Q: What does ωB97X-D3(BJ) give for the reactant complex of the gas-phase reaction Hf(MeCp)2(CH3)2 + HOSiH2OSiH2OH → Hf(OSiH2OSiH2OH)(MeCp)2(CH3) + CH4 (singlet; path: direct proton transfer from the second OH; second reactant: a molecular model of a pair of neighbouring silanols; surface modeled: silica)?
A: The Hf–O separation for the bond created by the reaction is 4.83 Å, the Mayer bond order of the Hf–O bond formed in the reaction is 0.00, the H–C separation for the bond created by the reaction is 2.39 Å, the Mayer bond order of the H–C bond formed in the reaction is 0.07, the H–O separation for the bond created by the reaction is 2.48 Å and the Mayer bond order of the H–O bond formed in the reaction is 0.03.

Task: estimate the ωB97X-D3(BJ) result for the ligand redistribution HfH(CH$_3$O)$_3$(g) + SiH$_4$(g) → HfH$_2$(CH$_3$O)$_2$(g) + SiH$_3$OCH$_3$(g).
Answer: distance between the Hf and O atoms of the reacting bond in the first reactant 1.92 Å, Mayer bond order of the reacting Hf-O bond in the first reactant 1.02, Hirshfeld atomic charge on hafnium in reactant 1 0.79 e, d(Si–H) of the reacting bond in the second reactant 1.48 Å, Mayer bond order of the reacting Si-H bond in the second reactant 0.96 and q(Si) (Hirshfeld, second reactant) 0.29 e

Task: estimate the ωB97X-D3(BJ) result for the Hf(CH$_3$O)$_3$(NH$_2$) + NH$_3$ → Hf(CH$_3$O)$_2$(NH$_2$)$_2$ + CH$_3$OH protolysis transition state in the gas phase (singlet-state reaction).
Answer: Hf-O distance (breaking bond) 2.26 Å, bond order (Mayer) of the Hf–O bond undergoing cleavage 0.45, H-N distance (breaking bond) 1.36 Å, bond order (Mayer) of the H–N bond undergoing cleavage 0.40, r(Hf–N) for the bond being formed 2.24 Å and Mayer bond index for the forming Hf-N bond 0.65

Q: What does B3LYP-D4/C-PCM give for the intermediate that forms as HF cleaves the Hf–O bond of an aqueous HfF$_3$-OHf(OH)$_3$ cluster representing HfO$_2$ (3 further explicit waters, etchant at 1 mol/L, a path on which the metal first binds the new group; at this point: with the bond whole and a new group other than water on the metal)?
A: The length of the Hf–O bond to the leaving group is 2.165 Å.

Q: What does B3LYP-D4/C-PCM give for the third transition state in the aqueous cleavage of the Hf-O bond of Hf(OH)F2-OHf(OH)3 (a cluster model of HfO2) by HF with H3O⁺ (3 further explicit waters, etchant at 1 mol/L, its parts already together, a path on which the metal first binds the new group; at this point: Hf-O breaks)?
A: The length of the Hf–O bond to the leaving group is 2.899 Å and the magnitude of the imaginary vibrational frequency is 107 1/cm.

Task: estimate the ωB97X-D3(BJ) result for the gas-phase proton-transfer reaction Hf(OH)$_2$F$_2$ + H$_2$O → Hf(OH)$_3$F + HF.
Answer: interatomic distance R(Hf-O) of the newly created bond in the first product 1.93 Å, Hf-O Mayer BO (bond formed, product 1) 1.00, Hirshfeld partial charge on the Hf atom of the first product 0.92 e, H–F internuclear separation for the new bond in the second-listed product 0.93 Å and second-product Mayer bond order for the newly created H–F bond 0.97